Calculated properties

According to CCSD(T)//ωB97X-D3(BJ), the gas-phase dissociation MoO2Et → Mo(O)Et + O (remark: not checked against measurements; some of this molecule's thresholds have a large triples correction) has a BDE at 0 K of 6.90 eV.